Computed values

Crystal	Symmetry	Method	Remark	Result
cinnabar (HgS)	P3221	SevenNet-l3i5+D3(BJ) (machine-learned potential)	-	lowest optical phonon at the zone centre (negative if imaginary) 34.87 cm⁻¹
ordered Mg₀.₅Zn₀.₅S	I4̄2d, No. 122	PET-OMat-S (machine-learned potential)	without LO-TO splitting	highest zone-center phonon frequency 339 cm⁻¹
ZrMnCoSi	F4̄3m, No. 216	HSE06	-	calculated band gap 1.48 eV
Nb4MoAl	P4/mmm	PBEsol	-	bulk modulus 188 GPa
CoCN2	P63/mmc	PBEsol	-	density 4.803 g/cm³; mean distance to the nearest neighbour 1.429 Å; lattice constant a 2.937 Å; lattice constant c 9.158 Å; mean distance from the Co site to its 6 nearest neighbours 1.994 Å
MnFeSi₈	Cmmm, No. 65	HSE06	doubtful	largest spin moment on one atom 0.991 μB
Cu2ZnHfSe4	I-4	r2SCAN	doubtful	hole mass (harmonic mean over directions) 0.764 m_e
SrPdSb	P-6m2	LDA	-	elastic constant C13 45.21 GPa; elastic constant C33 49.81 GPa; elastic constant C44 28.87 GPa; Poisson's ratio (Hill average) 0.324; longitudinal speed of sound in a polycrystal 3.720 km/s; transverse speed of sound in a polycrystal 1.899 km/s